Mg2Zn3SSe4 (R3m), -1.6% biaxial strain in the (10-10) plane
functional: HSE06
volume: 23.3 Å³/atom

W-Mn-Mo-Al compound WMnMoAl (F-43m, #216)
functional: SCAN
net magnetic moment: 0.75 μB/atom

YHf2N3 (P-3m1), -2% uniaxial strain along [0001]
functional: r2SCAN+D3(BJ)-ATM
volume: 12.2 Å³/atom

Cu-Sn compound CuSn2 (Fm-3m, #225)
functional: PBEsol
formation energy: -0.01 eV/atom

Li2TeI4Br2 (C2, #5)
functional: HSE06+D3
density: 4.379 g/cm³
mean distance to the nearest neighbour: 2.794 Å
lattice constant a: 7.132 Å
lattice constant b: 12.30 Å
lattice constant c: 6.994 Å
β of the conventional cell: 91.07 °

ordered BiSeI0.75Cl0.25 (Cm, #8)
functional: DD-r2SCANH
calculated band gap: 2.02 eV

strontium cadmium fluoride SrCd2F6 (P-31m, #162)
functional: PBEsol
volume: 16.6 Å³/atom

tetragonal MoO2
functional: PBEsol+U+SOC
density of states within about 0.2 eV of the Fermi level: 0.058 states/eV per atom
largest spin moment on one atom: 2.050 μB
largest orbital moment on one atom, in size: 0.130 μB

Pd-Ni-Ga compound PdNi2Ga (P4/mmm, #123), ε_biax = -0.8% in the (110) plane
functional: MS-PBEl
net magnetic moment: 0.24 μB/atom

ThCdNAs (R-3m, #166)
functional: TASK
mean electron effective mass: 0.42 m_e

In-Sc-Zr compound In2Sc2Zr (I4/mmm, #139)
functional: SevenNet-l3i5 (machine-learned potential)
volume: 24.4 Å³/atom

Xe (P6_3/mmc, #194), at a pressure of 4.5 GPa
functional: LDA
calculated band gap: 6.06 eV
experiment: Xe (solid, Fm-3m) at ambient pressure: band gap = 9.32 eV (4.2 K, exciton absorption series limit)

platinum germanide PtGe2 (Fm-3m, #225)
functional: MACE-MPA-0 (machine-learned potential)
remark: without LO-TO splitting
highest zone-center phonon frequency: 161 cm-1

Ba-Sc-Pt-Zn compound BaScPt2Zn (I-4m2, #119)
functional: r2SCAN+SOC
formation energy: -0.89 eV/atom

ordered Sn0.5Si0.5HfO4 (Cmmm, #65)
functional: PET-OMAD-S (machine-learned potential)
volume: 11.1 Å³/atom

magnesium chromium tin oxide MgCr2SnO6 (R3, #146)
functional: r2SCAN
remark: doubtful
hole mass (harmonic mean over directions): 3.574 m_e

ordered Ir2Ge0.5Si0.5 (P4/mmm, #123)
functional: rev-vdW-DF2
formation energy: -0.19 eV/atom

Ba2ZnO2Br2 (C2/m, #12)
functional: HSE06
remark: doubtful
hole mass (harmonic mean over directions): 1.867 m_e

Mg-Ag-Pd-Au compound MgAgPdAu (Pmmm, #47)
functional: HSE06
formation energy: -0.51 eV/atom

MgZnSe2 (P-4m2), at 4 GPa
functional: HSE03
calculated band gap: 2.94 eV

cesium potassium lead fluoride CsKPbF6 (P3m1, #156)
functional: TPSS
remark: doubtful: it includes the strain energy of another functional's geometry
formation energy: -2.42 eV/atom

Sc-Zr-Cu compound Sc3ZrCu2 (P4/mmm, #123)
functional: PET-OMat-S (machine-learned potential)
formation energy: -0.18 eV/atom

Co-Al compound Co2Al3 (I4/mmm, #139)
functional: r2SCAN
net magnetic moment: 0.23 μB/atom

Ag2ZnSiSe4 (I-4, #82)
functional: r2SCANh
calculated band gap: 2.04 eV